Computed values

Q: What does r²SCAN give for PrRh3B2 (space group P6/mmm) (remark: 4f levels left out)?
A: The calculated bandgap energy is 0.00 eV.